DFT results

| Compound | Space group | Theory | Remark | Maximum zone-center phonon frequency (no LO-TO splitting) [cm-1] |
|---|---|---|---|---|
| SrAgO₂ | P4/mmm, No. 123 | SevenNet-l3i5 (machine-learned potential) | without LO-TO splitting | 529 |